Calculated properties

sigma-9 (114)[1-10] symmetric tilt grain boundary in bcc Mo containing B, 0.84 nm² per solute atom by RPBE (remark: the same calculation in r2SCAN missed its lab check) → segregation energy from an interstitial site in bulk Mo (negative if bound) (most stable site) -3.19 eV